We ran DFT (LDA) on selenium (Se) (Pbam) (remark: doubtful: it includes the strain energy of another functional's geometry) and found that its total energy with respect to the P3121 structure is 64.32 meV/atom.
When fluorite-type silica (Fm-3m) is calculated with rev-vdW-DF2, the total energy with respect to the P3121 structure is 1117 meV/atom.